Task: estimate the LDA (VWN) result for WMoS3Se (space group P3m1) (-2.25% biaxial strain in the (0001) plane).
Answer: calculated bandgap energy 0.71 eV

Task: estimate the MS2 result for zirconium nickel tin half-Heusler.
Answer: calculated bandgap energy 0.51 eV
Experimentally, it has a band gap of 0.66 eV (half-Heusler, single crystal, ARPES).

Q: What does r2SCANh give for ordered Sn0.5Ge0.5O2 (space group Pmn21)?
A: The calculated bandgap energy is 2.58 eV.

Q: What does r2SCAN+SOC give for La11Ni4In9 (space group Cmmm) (+1.12% shear strain between [001] and [010])?
A: The calculated bandgap energy is 0.00 eV.

Task: estimate the HSE06@PBE result for HgZn5S4Se2 (space group Cm) (biaxial ε∥ = +1.5%, (001) plane).
Answer: calculated bandgap energy 1.82 eV

Task: estimate the GW (G0W0 from LDA) result for aluminum tantalate (AlTaO4) (space group Cmmm).
Answer: calculated bandgap energy 3.76 eV

Q: What does PBE0@PBE give for Ba2ZrPbO6 (space group P4/mmm)?
A: The calculated bandgap energy is 2.59 eV.

Task: estimate the PBEsol+U result for ordered ZnSnP1.5As0.5 (space group C2).
Answer: calculated bandgap energy 0.74 eV

Task: estimate the GGA-PBEsol result for ordered Ti6InSn0.5Si0.5 (space group P-6m2).
Answer: calculated bandgap energy 0.00 eV

Q: What does rev-vdW-DF2 give for Li4Cl3Br (space group R-3m) (at 8 GPa)?
A: The calculated bandgap energy is 5.51 eV.

Q: What does PW91 give for ordered Sc0.8Al0.2N (space group R-3m)?
A: The calculated bandgap energy is 0.20 eV.

Q: What does PW91 give for ScVSi2 (space group Pmn21) (biaxial ε∥ = -1%, (001) plane)?
A: The calculated bandgap energy is 0.00 eV.

Task: estimate the rev-vdW-DF2 result for α-sodium molybdate (uniaxial strain ε = +0.5% along [001]).
Answer: calculated bandgap energy 4.45 eV
When unstrained Na2MoO4 (Fd-3m) is measured, the optical gap is 4.57 eV (absorption edge from [F(R)hv]^2 plot, UV-Vis diffuse reflectance).

Q: What does GGA-PBEsol give for an atomically thin sheet of ordered Hf0.5Ti0.5SSe (biaxial in-plane strain ε = +0.5%)?
A: The calculated bandgap energy is 0.00 eV.

Task: estimate the LDA result for an atomically thin sheet of molybdenum diselenide (MoSe2) (with the lattice vectors of MoS2).
Answer: calculated bandgap energy 1.35 eV

Task: estimate the WC result for CsInO2 (space group P63/mmc) (at 8 GPa).
Answer: calculated bandgap energy 2.44 eV